Calculated properties

Calculations on C substituting for N (next to 3 Si) in Ge3Si3N8 in R3 (1 in 16) with r2SCAN meta-GGA yield a calculated highest occupied to lowest unoccupied eigenvalue gap of 1.644 eV. With r2SCAN+rVV10, we obtain for the (1 0 0) tetragonal Ga₃As₂P surface in I4̄m2 (film 6.0 angstroms in thickness) an electron affinity (EA) of 4.9 eV. Calculations on InGa2Al2Sb5 in R3m with r2SCAN0+D4 yield a calculated Eg^dir of 1.706 eV. Calculations on the (1 0 0) orthorhombic In₂GaAs₃ surface in Imm2 (film 4.2 angstroms in thickness) with SevenNet-l3i5 (machine-learned potential) yield an E_surf of 0.4 J/m².